DFT results

Calculations on gaseous TiCl(OEt) (name: chloro(ethoxo)titanium) with PBE0-D3(BJ)//ωB97X-D3(BJ) (remark: not checked against measurements) yield a vertical IE of 7.32 eV, an adiabatic ionization potential of 7.03 eV, a vertical first electron affinity of 0.66 eV, an EA_ad of 0.71 eV and a vertical electron detachment energy of the anion of 0.74 eV.
With ωB97M-V//ωB97X-D3(BJ), we obtain for gaseous Si(O)HBr (name: bromohydridooxosilicon) a vertical IE of 10.93 eV.
With ωB97M-V//ωB97X-D3(BJ), we obtain for gaseous RhF2(OH) (name: difluoro(hydroxo)rhodium) (remark: not checked against measurements) a vertical IE of 11.01 eV, a vertical first electron affinity of 2.63 eV, an EA_ad of 3.24 eV and a vertical electron detachment energy of the anion of 3.65 eV.
With r2SCAN-D4//ωB97X-D3(BJ), we obtain for gaseous Hf(O)H (name: hydridooxohafnium) (remark: not checked against measurements) a vertical IE of 7.61 eV, an adiabatic IE with rearrangement upon ionization of 7.41 eV, a vertical first electron affinity of 1.21 eV, an EA_ad of 1.23 eV and a vertical electron detachment energy of the anion of 1.30 eV.
Calculations on gaseous GaMe2(OiPr) (name: isopropoxodimethylgallium) with PBE0-D3(BJ)//ωB97X-D3(BJ) (remark: not checked against measurements) yield a vertical IE of 9.19 eV, an adiabatic ionization potential of 8.41 eV, an EA_ad of 0.07 eV and a vertical electron detachment energy of the anion of 0.99 eV.
Calculations on gaseous LaH(OMe)2 (name: hydridodimethoxolanthanum) with r2SCAN-D4//ωB97X-D3(BJ) (remark: not checked against measurements) yield a vertical IE of 7.73 eV, an adiabatic IE with rearrangement upon ionization of 6.84 eV, a vertical first electron affinity of 0.51 eV, an EA_ad of 0.57 eV and a vertical electron detachment energy of the anion of 0.65 eV.
Calculations on gaseous CrO2Cl (name: chlorodioxochromium) with r2SCAN-D4//ωB97X-D3(BJ) (remark: not checked against measurements; the double hybrid and the other functionals disagree) yield a vertical IE of 10.62 eV, an adiabatic ionization potential of 10.34 eV, a vertical first electron affinity of 2.70 eV and an EA_ad of 3.12 eV.
With B2GP-PLYP-D3(BJ)//ωB97X-D3(BJ), we obtain for gaseous GeF(NH2)3 (name: triaminofluorogermane) (remark: not checked against measurements) a vertical IE of 10.30 eV and an adiabatic ionization potential of 9.12 eV.